First-principles data

1. Hf2NbN3 (I4/mmm): r2SCAN density of states within about 0.2 eV of the Fermi level 0.304 states/eV per atom